Calculated properties

Mercury incorporated on the aluminum sublattice (Hg_Al) (site 1 of 5) in Al3Ti (space group I4/mmm, No. 139) (8.33% Hg) was studied in OFR2, where its density of states N(E) averaged over approximately EF ± 0.4 eV equals 0.434 states/eV per atom. Within r2SCAN, Zn3AgTi12 (space group P4/mmm, No. 123) is found to have a density of states N(E) averaged over approximately EF ± 0.4 eV of 1.230 states/eV per atom. Within HSE06, the neutral calcium vacancy (V_Ca) in PdMg11Ca (space group C2/m, No. 12) (52-atom cell) is found to have a density of states N(E) averaged over approximately EF ± 0.4 eV of 0.409 states/eV per atom. TiScBa2O6 (space group Fm-3m, No. 225) was studied in AM05, where its density of states N(E) averaged over approximately EF ± 0.4 eV equals 0.670 states/eV per atom and its maximum local spin moment equals 0.006 μB. Within WC, silicon incorporated on the arsenic sublattice (Si_As) (next to 4 Al) in Al3GaN2As2 (space group P3m1, No. 156) (1 in 8) is found to have a density of states N(E) averaged over approximately EF ± 0.4 eV of 0.144 states/eV per atom. Within OFR2, TaZrC2 (space group R-3m, No. 166) is found to have a density of states N(E) averaged over approximately EF ± 0.4 eV of 0.266 states/eV per atom. Within r2SCAN+rVV10, NiSiP2 (space group P-4m2, No. 115) is found to have a density of states N(E) averaged over approximately EF ± 0.4 eV of 0.395 states/eV per atom. Platinum incorporated on the nickel sublattice (Pt_Ni) (next to 4 Mn and 8 Ni) in Ni5Pd4Fe2Mn (space group P4/mmm, No. 123) (10% Pt) was studied in r2SCAN, where its density of states N(E) averaged over approximately EF ± 0.4 eV equals 0.586 states/eV per atom, its spin polarisation near the Fermi level equals -46.88 %, its net spin magnetization integrated over the cell equals 29.95 μB and its maximum local spin moment equals 3.737 μB. Within SCAN, PbLa3C (space group Pm-3m, No. 221) is found to have a density of states N(E) averaged over approximately EF ± 0.4 eV of 0.524 states/eV per atom. GaIrSc (space group Pnma, No. 62) was studied in r2SCAN, where its density of states N(E) averaged over approximately EF ± 0.4 eV equals 0.503 states/eV per atom. Within r2SCAN+SOC, a neutral Hf vacancy (site 1 of 2) in Hf3ZrNb2N6 (space group P-6m2) (48-atom cell) is found to have a density of states N(E) averaged over approximately EF ± 0.4 eV of 0.268 states/eV per atom. Bromine incorporated on the selenium sublattice (Br_Se) in CuY8Te4Se3 (space group R-3m, No. 166) (1 in 6) was studied in r2SCAN, where its density of states N(E) averaged over approximately EF ± 0.4 eV equals 0.452 states/eV per atom.